Calculations on BaBiO<sub>2</sub>Cl (Cmcm) with DFT-r2SCAN yield an E<sub>form</sub> of -2.24 eV per atom.

Calculations on YTiB4 (P6/mmm, hexagonal) with RPA@r2SCAN yield an E<sub>form</sub> of -0.82 eV per atom.

Calculations on Sc<sub>2</sub>SnAs (R-3m) with SevenNet-0 (machine-learned potential) yield an E<sub>form</sub> of -1.02 eV per atom.

With MACE-MPA-0 (machine-learned potential), we obtain for Lu2S (P4/nmm) an E<sub>form</sub> of -1.24 eV per atom.

Calculations on Mg<sub>2</sub>IrAl<sub>3</sub> (R-3m) with DFT-r2SCAN yield an E<sub>form</sub> of -0.44 eV per atom.

With DFT-r2SCAN, we obtain for Y2PtCd (Fm-3m) an E<sub>form</sub> of -0.82 eV per atom.

Calculations on CaY<sub>2</sub>Pt<sub>3</sub> (P4/mmm) with MACE-MPA-0 (machine-learned potential) yield an E<sub>form</sub> of -1.13 eV per atom.

Calculations on ordered ZnS<sub>0.2</sub>Se<sub>0.4</sub>Te<sub>0.4</sub> (R3m) with DFT-PBEsol yield an E<sub>form</sub> of -0.32 eV per atom.

Calculations on Mo<sub>6</sub>IrCu (P4/mmm) with DFT-HSE06 (remark: doubtful: it includes the strain energy of another functional's geometry) yield an E<sub>form</sub> of 0.19 eV per atom.

Calculations on LaSc3Se4O4 (C2) with MACE-MPA-0 (machine-learned potential) yield an E<sub>form</sub> of -2.47 eV per atom.

Calculations on Ga4GeSb2Se (I-42m) with DFT-PBEsol yield an E<sub>form</sub> of -0.17 eV per atom.

Calculations on BaLaCl<sub>5</sub> (C2/c) with DFT-r2SCAN yield an E<sub>form</sub> of -2.86 eV per atom.